Within HSE06 (partly with r2SCAN force constants) + T-matrix and Boltzmann transport, Pt at the Al position (Pt$_{\mathrm{Al}}$) in aluminum nitride (charge -3, Pt relaxed off the site, no free-carrier scattering, averaged over directions) (remark: the same calculation in r2SCAN missed its lab check on dopants that give free carriers; the defect's scattering is probably a little low) is found to have a number density of defects degrading the 300 K lattice thermal conductivity by 10% of 1.1e+18 cm^-3 and a number density of defects degrading the 300 K lattice thermal conductivity by 50% of 2.1e+19 cm^-3. Within r2SCAN + T-matrix and Boltzmann transport, K at the Mg position (K$_{\mathrm{Mg}}$) in magnesium oxide (charge -1, no free-carrier scattering) (remark: this method missed its lab check on dopants that give free carriers; the defect's scattering is probably a little low) is found to have a number density of defects degrading the 300 K lattice thermal conductivity by 10% of 3.4e+19 cm^-3 and a number density of defects degrading the 300 K lattice thermal conductivity by 50% of 6.6e+20 cm^-3. As at the Ga position (As$_{\mathrm{Ga}}$) in gallium phosphide (charge +2, no free-carrier scattering) was studied in r2SCAN + T-matrix and Boltzmann transport (remark: this method missed its lab check on dopants that give free carriers; the defect's scattering is probably a little low), where its number density of defects degrading the 300 K lattice thermal conductivity by 10% equals 3.4e+19 cm^-3 and its number density of defects degrading the 300 K lattice thermal conductivity by 50% equals 5.3e+20 cm^-3. Within r2SCAN + T-matrix and Boltzmann transport, N at the O position (N$_{\mathrm{O}}$) in monoclinic hafnium oxide (threefold O site, charge -1, no free-carrier scattering, averaged over directions) (remark: this method missed its lab check on dopants that give free carriers; the defect's scattering is probably a little low; the host's anharmonic force constants fit less well than usual) is found to have a number density of defects degrading the 300 K lattice thermal conductivity by 10% of 4.4e+20 cm^-3.